Calculated properties

Within a mean-field microkinetic model on optB88-vdW//rev-vdW-DF2 (worse than guessing on published processes), thermal ALD of NiSi2 on Si-terminated NiSi2(111) from Ni(dmap)2, then SiH3N(CH3)2 (doses: 10 Pa for 2 s then 100 Pa for 10 s, with 5 s purges, dmap: 1-dimethylamino-2-propoxide) (remark: this model missed its lab check; growth from the precursor alone may be false; the model has no sink for the precursor's carbon, so any that stays limits growth; saturation is unsure, as dense layers rebuild the surface; no growth of NiSi2, with solid SiO2 favoured; that may be false, as this functional puts deposition too far uphill; not yet steady) is found to have a net Ni loading per cycle at T = 100 °C of 0.00 atoms/nm², a net Si loading per cycle at T = 100 °C of 0.038 atoms/nm², a net Ni loading per cycle at T = 200 °C of 0.00 atoms/nm², a net Si loading per cycle at T = 200 °C of 0.00 atoms/nm², a net Ni loading per cycle at T = 300 °C of 0.00 atoms/nm² and a net Si loading per cycle at T = 300 °C of 0.00 atoms/nm².

thermal ALD of NiSi on Ni/Si-terminated NiSi(111) from NiCp(NO), then SiCl4, then H2 (doses: 10 Pa for 2 s then 100 Pa for 10 s then 100 Pa for 10 s, with 5 s purges) was studied in a mean-field microkinetic model on optB88-vdW//rev-vdW-DF2 (worse than guessing on published processes) (remark: this model missed its lab check; the model has no sink for the precursor's carbon, so any that stays limits growth; saturation is unsure, as dense layers rebuild the surface; self-limited growth, off the film's composition, with solid SiO2 favoured), where its net Ni loading per cycle at T = 400 °C equals 1.2 atoms/nm² and its net Si loading per cycle at T = 400 °C equals 0.00 atoms/nm².

thermal ALD of Ni2Si on Ni-terminated δ-Ni2Si(100) (axes b < a < c) from NiCp(NO), then Si2Cl6, then H2 (doses: 10 Pa for 2 s then 100 Pa for 10 s then 100 Pa for 10 s, with 5 s purges) was studied in a mean-field microkinetic model on RPBE//rev-vdW-DF2 (worse than guessing on published processes) (remark: this model missed its lab check; the precursor already loosens a ligand as it lands; the model has no sink for the precursor's carbon, so any that stays limits growth; no growth of Ni2Si, with solid SiO2 favoured; that may be false, as this functional puts deposition too far uphill), where its net Ni loading per cycle at T = 100 °C equals 0.00 atoms/nm² and its net Si loading per cycle at T = 100 °C equals 0.00 atoms/nm².